ScPdIn₂, (001) film, ca. 11 Å thick, in the ordered crystal's own setting / BEEF-vdW / DOS within ~0.2 eV of E_F: 0.634 states/eV per atom
Cs₄KAu₅ [P4/mmm], (110) slab, 11.7 Å slab / r2SCAN / avg. NN distance r_NN: 3.495 angstrom / separation of the film's two opposite outermost atomic planes: 9.197 angstrom / separation of the closest pair of atoms: 3.032 angstrom
InGa₄P₄As [Imm2], Mg incorporated on the Ga sublattice (Mg_Ga) (site 3 of 4), substitution level 1/12 / r2SCAN / substitutional energy: 0.6 eV
AuGeTe₄, (100) film, ~10 Å thick, indexed on the ordered crystal's axes, outermost Te replaced by Se / rMS-RPBEl (remark: doubtful) / DOS within ~0.2 eV of E_F: 0.434 states/eV per atom
InAlS2Se [Cmc21] / r²SCAN+D3(BJ) / cell volume per atom: 23 A^3/atom
BaTiSe₃ [P3m1], (112̄0) slab, 6.8 Å slab / PET-OMat-S (machine-learned potential) / surface energy: -0.2 J m⁻²
CaMg₂PBi [P3m1], (112̄0) slab, 4.5 Å slab / PBEsol / electron affinity (EA): 3.2 eV
SnSb₄Se₇ [P2₁/m], In incorporated on the Sn sublattice (In_Sn), substitution level 1/4 / r2SCAN (remark: doubtful: it includes the strain energy of another functional's geometry) / substitutional energy: 0.3 eV
VGeSb [P4/nmm] / PET-OMat-S (machine-learned potential) / ΔE_f: -0.2 eV per atom
Mg₃Ni₅O₈ [R3̄m], Pt incorporated on the Ni sublattice (Pt_Ni) (site 1 of 3), substitution level 1/10 / r2SCAN (remark: not the ground state) / substitutional energy: 3.6 eV
RuNi₄ [I4/m] / PET-OMat-S (machine-learned potential) / cell volume per atom: 11 A^3/atom
Cd4ZnS4Te [Imm2] / PBEsol / minimum optical phonon frequency ω_min at the Γ point (imaginary modes negative): 28.45 cm-1